Rh5Y4Ca [P4/mmm]; r²SCAN; nearest neighbours (Y–Rh) 2.87 Å; nearest neighbours (Ca–Rh) 3.04 Å